DFT results

Formula; Symmetry; Functional; Result
Ac3Ta2O2N5; I4/mmm; r²SCAN; "me* (DOS) 0.63 m_0; effective conduction band density of states (300 K) 1.3e+19 cm^-3; energy separation to the next conduction band 0.13 eV; effective hole mass 1.1 m_0; hole DOS mass mdh 2.9 m_0; Nv at 300 K 1.2e+20 cm^-3"
ScAgSrTe3; C2/m; r²SCAN+rVV10; "me* (DOS) 0.52 m_0; effective conduction band density of states (300 K) 9.4e+18 cm^-3; energy separation to the next conduction band 0.40 eV; effective hole mass 0.37 m_0; hole DOS mass mdh 0.54 m_0; Nv at 300 K 1e+19 cm^-3"
In3PbNa3O8; R-3m; r²SCAN; "me* (DOS) 0.34 m_0; effective conduction band density of states (300 K) 4.9e+18 cm^-3; energy separation to the next conduction band 2.63 eV; effective hole mass 3.6 m_0; hole DOS mass mdh 9.6 m_0; Nv at 300 K 7.5e+20 cm^-3"
LaAtCl2; P21/m; r²SCAN+rVV10; "me* (DOS) 17 m_0; effective conduction band density of states (300 K) 1.7e+21 cm^-3; energy separation to the next conduction band 0.00 eV; effective hole mass 1.5 m_0; hole DOS mass mdh 3.4 m_0; Nv at 300 K 1.5e+20 cm^-3"
Zr2MnNa2Se6; C2/m; r²SCAN+rVV10; "me* (DOS) 1.6 m_0; effective conduction band density of states (300 K) 4.9e+19 cm^-3; E(next same-spin CB) − E(lowest CB) 0.08 eV; effective hole mass 2.9 m_0; hole DOS mass mdh 5.0 m_0; Nv at 300 K 2.8e+20 cm^-3"
C16H22N8O; C2; r²SCAN+rVV10; "me* (DOS) 2.9 m_0; effective conduction band density of states (300 K) 1.2e+20 cm^-3; energy separation to the next conduction band 0.35 eV; effective hole mass 9.0 m_0; hole DOS mass mdh 6.9 m_0; Nv at 300 K 4.5e+20 cm^-3"
V3PaO6; R3; r²SCAN+U; "me* (DOS) 3.1 m_0; effective conduction band density of states (300 K) 1.4e+20 cm^-3; E(next same-spin CB) − E(lowest CB) 0.57 eV; energy separation to the opposite-spin conduction band minimum 0.61 eV; effective hole mass 7.1 m_0; hole DOS mass mdh 6.6 m_0"
GaCuTeSe; I212121; r²SCAN+rVV10; "me* (DOS) 0.082 m_0; effective conduction band density of states (300 K) 5.9e+17 cm^-3; energy separation to the next conduction band 1.26 eV; effective hole mass 0.56 m_0; hole DOS mass mdh 1.1 m_0; Nv at 300 K 2.9e+19 cm^-3"
TcAgO4Br; C2/m; r²SCAN; "me* (DOS) 4.7 m_0; effective conduction band density of states (300 K) 2.6e+20 cm^-3; energy separation to the next conduction band 1.61 eV; effective hole mass 2.3 m_0; hole DOS mass mdh 4.2 m_0; Nv at 300 K 2.1e+20 cm^-3"
SnRbCsI4; I4mm; r²SCAN+rVV10; "me* (DOS) 0.79 m_0; effective conduction band density of states (300 K) 1.8e+19 cm^-3; energy separation to the next conduction band 0.00 eV; effective hole mass 0.12 m_0; hole DOS mass mdh 0.49 m_0; Nv at 300 K 8.6e+18 cm^-3"
half-Heusler IrTiAs; -; r²SCAN; "me* (DOS) 0.52 m_0; effective conduction band density of states (300 K) 9.3e+18 cm^-3; energy separation to the next conduction band 0.71 eV; effective hole mass 0.76 m_0; hole DOS mass mdh 2.7 m_0; Nv at 300 K 1.1e+20 cm^-3"
ScCuSrSe3; Cmcm; r²SCAN; "me* (DOS) 0.86 m_0; effective conduction band density of states (300 K) 2e+19 cm^-3; energy separation to the next conduction band 0.16 eV; effective hole mass 0.63 m_0; hole DOS mass mdh 0.76 m_0; Nv at 300 K 1.7e+19 cm^-3"
Mg2[B2O4(OH)](OH); P21/c; r²SCAN; "me* (DOS) 0.49 m_0; effective conduction band density of states (300 K) 8.5e+18 cm^-3; energy separation to the next conduction band 0.79 eV; effective hole mass 15 m_0; hole DOS mass mdh 16 m_0; Nv at 300 K 1.6e+21 cm^-3"
Pu3InTl2O12; C2; r²SCAN; "me* (DOS) 1.6 m_0; effective conduction band density of states (300 K) 5e+19 cm^-3; E(next same-spin CB) − E(lowest CB) 0.03 eV; energy separation to the opposite-spin conduction band minimum 0.46 eV; effective hole mass 6.3 m_0; hole DOS mass mdh 5.3 m_0"
MnMgTeO6; P312; r²SCAN+U; "me* (DOS) 4.4 m_0; effective conduction band density of states (300 K) 2.3e+20 cm^-3; E(next same-spin CB) − E(lowest CB) 0.08 eV; effective hole mass 2.5 m_0; hole DOS mass mdh 2.6 m_0; Nv at 300 K 1.1e+20 cm^-3"
AlRbP2O7; P-1; r²SCAN; "me* (DOS) 0.51 m_0; effective conduction band density of states (300 K) 9e+18 cm^-3; energy separation to the next conduction band 1.82 eV; effective hole mass 4.7 m_0; hole DOS mass mdh 7.2 m_0; Nv at 300 K 4.8e+20 cm^-3"